Computed values

According to HSE06, rhombohedral ordered PbTe0.5S0.5 (#166) (wavelength: 248) has a real part of the complex refractive index at 248 nm from HSE06 bands of 1.17 and a birefringence Δn (λ = 248 nm, HSE06 bands) of 0.168.